Calculated properties

1. zinc-blende CdTe [F-43m], -1% biaxial strain in the (111) plane: vdW-DF2 energy difference ΔE with respect to the unstrained lattice 1.549 meV/atom, half-trace of the in-plane stress tensor (compression negative) -0.552 GPa
2. zinc-blende BeSe [F-43m], +2.25% shear strain between [001] and [110]: PET-OMAD-S (machine-learned potential) energy difference ΔE with respect to the unstrained lattice 1.711 meV/atom, tangential stress 1.446 GPa
3. InPO4 [Cmmm], +1.8% shear strain between [010] and [100]: DFT (r2SCAN) energy difference ΔE with respect to the unstrained lattice 0.444 meV/atom, tangential stress 0.804 GPa
4. Rb2KTlI4 [P2/m], +1.2% uniaxial strain along [100]: PET-MAD-S 1.6 (machine-learned potential) energy difference ΔE with respect to the unstrained lattice 0.231 meV/atom, longitudinal stress in uniaxial tension (+) or compression (−) 0.132 GPa
5. Y₂ScInN₄ [No. 123], -1.5% biaxial strain in the (001) plane: optB86b-vdW energy difference ΔE with respect to the unstrained lattice 7.549 meV/atom, half-trace of the in-plane stress tensor (compression negative) -6.049 GPa
6. BaWSe₄ [No. 141], +2% biaxial strain in the (001) plane: DFT (r2SCAN) energy difference ΔE with respect to the unstrained lattice 3.237 meV/atom, half-trace of the in-plane stress tensor (compression negative) 0.659 GPa
7. Sn₂Ge₂S₃Se [No. 8], +1% biaxial strain in the (001) plane: DFT (r2SCAN) (remark: doubtful: it relaxed to a cell whose proportions differ from the given one's by over 8%) energy difference ΔE with respect to the unstrained lattice 0.692 meV/atom, half-trace of the in-plane stress tensor (compression negative) 0.444 GPa
8. AgCu₂PS₄ [No. 31], +1.6% uniaxial strain along [010]: DFT (PBEsol) energy difference ΔE with respect to the unstrained lattice 1.116 meV/atom, longitudinal stress in uniaxial tension (+) or compression (−) 1.257 GPa
9. beta-cristobalite SiO₂ [No. 122], +0.8% biaxial strain in the (001) plane: MACE-MPA-0 (machine-learned potential) energy difference ΔE with respect to the unstrained lattice 0.283 meV/atom, half-trace of the in-plane stress tensor (compression negative) 0.359 GPa
10. Cu2Bi2O2SSe [P4mm], -1.2% uniaxial strain along [001]: r2SCAN+D3(BJ) energy difference ΔE with respect to the unstrained lattice 0.559 meV/atom, longitudinal stress in uniaxial tension (+) or compression (−) -0.908 GPa
11. rock salt TaC, -1.6% biaxial strain in the (110) plane: HSE03+SOC (remark: doubtful) energy difference ΔE with respect to the unstrained lattice 12.98 meV/atom
12. Cu₂TeBr₆ [No. 148], -2.4% uniaxial strain along [1-100]: optPBE-vdW energy difference ΔE with respect to the unstrained lattice 1.663 meV/atom, longitudinal stress in uniaxial tension (+) or compression (−) -0.721 GPa
13. In₅N₂PAs₂ [No. 160], +2.4% biaxial strain in the (0001) plane: PET-OMAD-S (machine-learned potential) energy difference ΔE with respect to the unstrained lattice 9.955 meV/atom, half-trace of the in-plane stress tensor (compression negative) 2.909 GPa
14. MgO [Fm-3m], +3.6% biaxial strain in the (110) plane: PET-OMat-S (machine-learned potential) energy difference ΔE with respect to the unstrained lattice 26.42 meV/atom, half-trace of the in-plane stress tensor (compression negative) 11.55 GPa
15. BiSAt [No. 11], +4.5% uniaxial strain along [100]: r2SCAN+D3(BJ) energy difference ΔE with respect to the unstrained lattice 2.051 meV/atom, longitudinal stress in uniaxial tension (+) or compression (−) 0.406 GPa
16. BaMgB₂O₅ [No. 5], -1% biaxial strain in the (100) plane: r2SCAN+D3(BJ) energy difference ΔE with respect to the unstrained lattice 0.935 meV/atom, half-trace of the in-plane stress tensor (compression negative) -1.176 GPa
17. ZnTe [No. 181], -2.4% biaxial strain in the (11-20) plane: BEEF-vdW energy difference ΔE with respect to the unstrained lattice 9.144 meV/atom, half-trace of the in-plane stress tensor (compression negative) -2.207 GPa
18. CuAu-ordered InGaP2 [P-4m2], -1% uniaxial strain along [001]: DFT (PBEsol) energy difference ΔE with respect to the unstrained lattice 0.530 meV/atom, longitudinal stress in uniaxial tension (+) or compression (−) -0.727 GPa
19. ordered Mg₀.₅Zn₀.₅O [No. 65], +1.5% biaxial strain in the (001) plane: PET-OMAD-S (machine-learned potential) energy difference ΔE with respect to the unstrained lattice 2.213 meV/atom, half-trace of the in-plane stress tensor (compression negative) 1.964 GPa
20. Pd₂Cl₅F₃ [No. 8], -2.4% biaxial strain in the (001) plane: DFT (PBEsol) energy difference ΔE with respect to the unstrained lattice 4.896 meV/atom, half-trace of the in-plane stress tensor (compression negative) -1.806 GPa
21. CuAl [No. 221], +1.6% biaxial strain in the (001) plane: DFT (r2SCAN) (remark: doubtful) energy difference ΔE with respect to the unstrained lattice -3.768 meV/atom
22. Sn₅S₂Se₂Te [No. 160], -2.4% biaxial strain in the (10-10) plane: HSE03 (remark: doubtful: the cell's symmetry or starting geometry may have kept it from a lower structure) energy difference ΔE with respect to the unstrained lattice 7.208 meV/atom, half-trace of the in-plane stress tensor (compression negative) -1.158 GPa
23. GaPbIO₆ [No. 149], +1% biaxial strain in the (0001) plane: DFT (PBEsol) energy difference ΔE with respect to the unstrained lattice 2.143 meV/atom, half-trace of the in-plane stress tensor (compression negative) 2.461 GPa
24. 15R-ZnS [R3m], +1.6% biaxial strain in the (0001) plane, other dimensions held: DFT (PBEsol) energy difference ΔE with respect to the unstrained lattice 5.535 meV/atom, half-trace of the in-plane stress tensor (compression negative) 2.786 GPa
25. ordered SrSe₀.₈Te₀.₂ [No. 71], +3.6% uniaxial strain along [001]: PET-OMat-S (machine-learned potential) energy difference ΔE with respect to the unstrained lattice 6.995 meV/atom, longitudinal stress in uniaxial tension (+) or compression (−) 1.914 GPa
26. ordered Si₀.₅Sn₀.₅ [No. 186], -1% biaxial strain in the (0001) plane: GFN1-xTB (tight binding) energy difference ΔE with respect to the unstrained lattice 1.824 meV/atom, half-trace of the in-plane stress tensor (compression negative) -1.073 GPa
27. D022 VAl3 [I4/mmm], -0.5% biaxial strain in the (110) plane: HISS energy difference ΔE with respect to the unstrained lattice 0.812 meV/atom, half-trace of the in-plane stress tensor (compression negative) -1.849 GPa
28. PbSe₂ [No. 205], -1.2% biaxial strain in the (111) plane: DFT (PBEsol) energy difference ΔE with respect to the unstrained lattice 0.657 meV/atom, half-trace of the in-plane stress tensor (compression negative) -0.286 GPa
29. zinc blende CdS [No. 216], +2.25% shear strain between [001] and [110]: DFT (r2SCAN) energy difference ΔE with respect to the unstrained lattice 1.037 meV/atom, tangential stress 0.581 GPa
30. alpha-AgGaO₂ [No. 166], +4.5% shear strain between [11-20] and [0001]: DFT (r2SCAN) energy difference ΔE with respect to the unstrained lattice 1.026 meV/atom, tangential stress 0.616 GPa
31. AlBN₂ [No. 115], -4.5% uniaxial strain along [100]: DFT (r2SCAN) energy difference ΔE with respect to the unstrained lattice 31.62 meV/atom, longitudinal stress in uniaxial tension (+) or compression (−) -28.81 GPa
32. delafossite YCuO₂ [No. 166], +1% uniaxial strain along [11-20]: DFT (r2SCAN) energy difference ΔE with respect to the unstrained lattice 0.718 meV/atom, longitudinal stress in uniaxial tension (+) or compression (−) 1.497 GPa